Formula, Case, Method, Remark, Result
amorphous InGaZnO_x (In/Ga/Zn molar ratio 2/1/1), "O atom (of a hydroxyl; neighbours Ga at 2.06 Å (which has 5 O), In at 2.12 Å (5 O), Zn at 2.21 Å (4 O); H at 0.980 Å; 0.98 Å from the defect) at interstitial H (charge -1; as a hydroxyl; nearest metals In at 2.5 Å, Zn at 2.6 Å, Ga at 2.6 Å, In at 2.6 Å and In at 3.0 Å)", DFT-r2SCAN, "not checked against measurements; a learned potential made the glass; it may ionize in a larger cell; metals trap two of the electrons, and in HSE06 such forms are almost never as stable as charge +1; includes a lasting rearrangement of the glass; without the cell's charged background, about 0.2 eV higher per unit of positive charge; with the core hole its sign may differ", initial-state O 1s binding energy relative to the average for oxygen in the defect-free film 0.69 eV; initial-state chemical shift of the O 1s XPS binding energy from the same atom's defect-free value 0.85 eV
"OH adsorbed on aminated monoclinic HfO2(001), with 3.8 bridging NH2 and 3.8 bridging OH per nm²", associative (non-dissociative) adsorption at 0.95 nm⁻², RPBE-D3//r²SCAN+rVV10, "not checked against measurements; the surface is metastable, as it has a lower form", "adsorption energy, negative when adsorption is favourable -1.48 eV"
Br atom elimination from SBr2 upon gas-phase electron capture to leave the SBr⁻ anion, -, r²SCAN-D4//ωB97X-D3(BJ), not checked against measurements, thermochemical threshold E_th(0 K) -0.28 eV
perovskite SrTiO3 with 1 Ti substituting for Sr and 1 Sr vacancy per 8 formula units, "minimum-energy configuration among those sampled, fully optimized, P1 symmetry, a ≤ b ≤ c in pseudocubic notation", DFT-PBEsol, "the same calculation in r2SCAN+rVV10 missed its lab check; functionals give different space groups; the cell is polar, so this may be a frozen ferroelectric's response; omits the quantum motion that keeps real SrTiO3 non-polar", polar soft-mode frequency ω_SM along a 77 cm-1; soft-mode frequency ω_s in the b direction 178 cm-1; soft-mode frequency ω_s in the c direction 155 cm-1; soft-mode fraction of the ionic dielectric constant along a 0.48; Δε_soft/ε_ion along b 0.10; ratio of the soft-mode dielectric strength to the ionic permittivity along c 0.10
pseudomorphic Zr overlayer on bare TiN(111)-Ti, -, r²SCAN+rVV10, this method missed its lab check on wetting; the slab's magnetism may be an artefact, "per-atom energy of deposited monolayer 1 relative to the unstrained bulk metal (negative if the film wets the substrate) -0.17 eV; incremental formation energy per atom of layer 2 vs. unstrained bulk metal 0.19 eV; incremental formation energy per atom of layer 3 vs. unstrained bulk metal 0.11 eV; change in surface energy on adding the first monolayer, relative to the bulk metal -0.35 J m⁻²; E_b(1 ML) = (E_slab + N E_atom − E_ML/slab)/N 6.12 eV"
non-crystalline SiO2 with 4.1 surface OH groups per square nanometer, "(cyclopentadienyl)tris(dimethylamido)hafnium adsorbed on a full inhibitor layer of butanoic acid (bound by nPrCOOH + OH* → C4H7O2* + H2O; 3.4 per nm²), 1.45 nm² supercell", transition-state theory on rev-vdW-DF2//r²SCAN+rVV10, not checked against measurements; one patch of a glass that a learned potential made; the slab has a lower form; with estimated vibrations, "E_a(molecular desorption, 250 °C) in the Arrhenius rate law 0.67 eV; log10(k_des/s⁻¹) for molecular desorption at 150 °C 11.1; log10(k_des/s⁻¹) for molecular desorption at 250 °C 12.6"
F on O's site in amorphous InGaZnO4, "at an O site originally bonded to Ga at 1.86 Å, Zn at 1.97 Å, In at 2.21 Å, Fermi level at the conduction band minimum, against ½F2 and ½O2", DD-PBE0, a learned potential made the glass; not checked against measurements; one site in one model, defect formation energy E^f[X^q] for q = +1 -0.27 eV
"hydroxylated α-Al2O3(1-102), with 4.1 terminal OH and 4.1 bridging OH per nm²", "reaction O-H* + SiMe3(NMe2) → O-SiMe3* + HNMe2 (first ligand exchange), 1.22 nm² surface cell", r²SCAN+rVV10, other bonds change too, "zero-point vibrational energy (ZPVE) correction to the adsorption energy of the reactant before it reacts 0.04 eV; ΔE_ZPE of the overall reaction, from separated reactants to separated products 0.05 eV"
N on O's site in amorphous In-Zn oxide (In:Zn = 2:1), "at an O site originally bonded to In at 2.11 Å, In at 2.14 Å, In at 2.16 Å, Zn at 2.39 Å", DFT-HSE06, "a learned potential made the glass; not checked against measurements, and a related check on crystals missed; a single hole may be bound too weakly; one site in one model", donor ionization energy (+/0) 0.19 eV; (0/−) acceptor level below the conduction band -0.13 eV; (+/0) donor level above the valence band 1.76 eV; acceptor ionization energy (0/−) 2.07 eV
clean Mo(110), "reaction Cl* + SiMe3* → SiMe3Cl (ligand's removal by a reducing agent's fragment; following SiMe3Cl → SiMe3* + Cl*; the grafted Si is bonded to three Mo of the surface), 1.12 nm² surface cell", transition-state theory on RPBE//r²SCAN+rVV10, not checked against measurements; the products lie above the transition state, log10 of the rate constant in s⁻¹ at 100 °C -10.2; log10 of the rate constant in s⁻¹ at 200 °C -5.0; log10 of the rate constant in s⁻¹ at 300 °C -1.6; log10 of the rate constant in s⁻¹ at 400 °C 0.7
otherwise Cl-covered Si(001)-2×1, "reaction Si(SiH3)4(g) → Si(SiH3)3* + SiH3* (dissociative adsorption) at the two atoms of one dimer (bare Si and bare Si), 2.36 nm² cell", transition-state theory on HSE06-D3(BJ)//r²SCAN+rVV10 with a ωB97M-V cluster correction, r2SCAN+rVV10 missed its lab check on barriers, log10 of the rate constant (s⁻¹) for reaction from the adsorbed state at 400 °C 2.9; log10 of the rate constant (s⁻¹) for reaction from the adsorbed state at 600 °C 5.3; log10 of the rate constant (s⁻¹) for reaction from the adsorbed state at 800 °C 6.8; log10 of the rate constant (s⁻¹) for reaction from the adsorbed state at 1000 °C 7.8
"H-covered Si0.75Ge0.25(001)-2×1, strained to the lattice of Si (−1.0%)", "reaction H* + H* → H2(g) (recombinative desorption) at the two atoms of one dimer (Ge-H and Ge-H), 2.36 nm² cell", RPBE//r²SCAN+rVV10, not checked against measurements; one random arrangement of the alloy, "E_rxn to fully separated products 0.98 eV; reaction energy to the adsorbed products, before desorption 0.99 eV; desorption energy of the gaseous product -0.01 eV"
gas-phase ion-pair dissociation e⁻ + TaO2I → TaO2⁺ + I⁻ + e⁻, -, ωB97M-V//ωB97X-D3(BJ), not checked against measurements, thermochemical threshold E_th(0 K) 8.85 eV
P at the coincidence interface of Mo(001) with TiN(001), "one solute atom per 0.79 nm², matched at 8:9 surface cells, rotated by 45°, TiN strained by -0.7% and -0.7%", RPBE, "not checked against measurements; an idealized interface, with no sites tried inside the TiN", "ΔE_seg for the most stable segregation site, bulk Mo substitutional reference (negative = attractive) -2.41 eV"
the gas-phase reaction SiH3OC(CF3)(CHC(CF3)(O)) → SiH3OC(CF3)(CHCO) + CF3, -, CCSD(T)//PBE0-D3(BJ), not checked against measurements, 298 K enthalpy of reaction 352.1 kJ mol⁻¹
"scandium-doped HfO2 in the polar Pca2_1 phase, Sc on 18.8% of cation sites with compensating V_O on 4.69% of O sites", "zero external stress, one Hf26Sc6O61 SQS supercell, one domain, index 1 for the long axis and 3 for the polar axis, pointing along P relative to fluorite", DFT (LDA), not checked against measurements; the polar phase is strongly distorted; a more distorted form of the stress-free polar phase is lower, piezoelectric coefficient e31 5.62 C/m2; piezoelectric coefficient e32 0.42 C/m2; piezoelectric coefficient e15 0.27 C/m2; piezoelectric coefficient e24 1.16 C/m2